First-principles data

Task: estimate the GGA-PBE result for a neutral phosphorus antisite on the gallium site (site 2 of 3) in Ga₃BP₃Sb [No. 156] (supercell size: 32 atoms).
Answer: average DOS within approximately ±0.4 eV of the Fermi level 0.221 states/eV per atom

Task: estimate the LDA result for ordered Hf₀.₄Ti₀.₆C [No. 166].
Answer: average DOS within approximately ±0.4 eV of the Fermi level 0.171 states/eV per atom

Q: What does LAK give for InAl₅As₆ [No. 164]?
A: The average DOS within approximately ±0.4 eV of the Fermi level is 0.228 states/eV per atom.

Task: estimate the TPSS result for RhCoAl₂ [No. 123].
Answer: average DOS within approximately ±0.4 eV of the Fermi level 0.313 states/eV per atom, near-EF spin polarization 27.54 % and maximum spin magnetic moment on a single atom 0.381 μB

Q: What does LDA give for Na₂CdPb [No. 216]?
A: The average DOS within approximately ±0.4 eV of the Fermi level is 0.217 states/eV per atom.

Q: What does vdW-DF-cx give for a neutral native carbon interstitial in Nb₂AlC MAX phase (supercell size: 32 atoms)?
A: The average DOS within approximately ±0.4 eV of the Fermi level is 0.382 states/eV per atom.

Task: estimate the r²SCAN result for an iodine dopant on a sulfur site (next to 2 Hf and 1 Te) in a sheet of ordered HfTe₁.₅S₁.₅ (site fraction 1/12).
Answer: average DOS within approximately ±0.4 eV of the Fermi level 0.168 states/eV per atom

Task: estimate the BLYP result for a vanadium dopant on a niobium site in TaNb₂C₃ [No. 164] (site fraction 1/8).
Answer: average DOS within approximately ±0.4 eV of the Fermi level 0.373 states/eV per atom

Task: estimate the GGA-PBE result for IrCoCu₂Al₄ [No. 35].
Answer: average DOS within approximately ±0.4 eV of the Fermi level 0.109 states/eV per atom

Task: estimate the PW91 result for a vanadium dopant on a tantalum site (site 1 of 3) in TaSiC₂ [No. 156] (with 16.7% vanadium).
Answer: average DOS within approximately ±0.4 eV of the Fermi level 0.328 states/eV per atom

Task: estimate the r²SCAN result for a gold dopant on a nickel site in B31 nickel monosilicide (with 25% gold).
Answer: average DOS within approximately ±0.4 eV of the Fermi level 0.339 states/eV per atom

Task: estimate the GGA-PBEsol result for Co₂PtNi₃Si₆ [No. 6].
Answer: average DOS within approximately ±0.4 eV of the Fermi level 0.287 states/eV per atom